Calculated properties

compound & symmetry & case & functional & remark & me* [m₀] \\
\hline
BaPbSn2O6 & Amm2 & - & GGA-PBEsol & - & 0.23 \\
orthorhombic Ti3HfO8 & C222 & - & GFN1-xTB (tight binding) & doubtful & 1.19 \\
InGe2SbS5 & - & two-dimensional structure & RPBE & - & 0.25 \\
InS & - & two-dimensional structure, uniaxial Δa/a0 = +1.2%, with a the shortest lattice vector & PBE+D3(BJ)+SOC & - & 0.25 \\
Ge4SSe3 & Pm & - & r2SCAN+rVV10 & - & 0.27 \\
monoclinic SiGe5N8 & Cc & (001) biaxial strain, ε = -0.8% & GGA-PBE & - & 0.31 \\
MoWTe4 & - & two-dimensional structure & revPBE & doubtful & 0.51 \\
monoclinic VTaO5 & P2/m & (001) biaxial strain, ε = +3% & GGA-PBEsol & doubtful & 1.33 \\